{"compound": "α-cristobalite SiO2(101) with 2.4 OSiMe3 and 2.4 OH per nm²", "system": "C atom (bonded to 3 H and C; one of 2 alike) of intact adsorbed AlMe2(OiPr), coverage 0.61 per nm²", "method": "PBEsol ΔSCF on r2SCAN+rVV10 geometries", "remark": "its lab check passed, but had no case like this; one of several forms of this termination", "C 1s BE (vs. E_vac of the adsorbate-free surface, one-point calibration to experiment) [eV]": 288.96}
{"compound": "bare Ru(0001)", "system": "C atom (bonded to H and 2 N, and to Ru of the surface; one of 2 alike) of intact adsorbed 1,2,4-triazole, coverage 0.99 per nm²", "method": "r2SCAN ΔSCF on r2SCAN+rVV10 geometries", "remark": "its lab check passed, but had no case like this", "binding energy E_b of the carbon 1s level with respect to the Fermi energy after calibration to one experimental line [eV]": 285.77}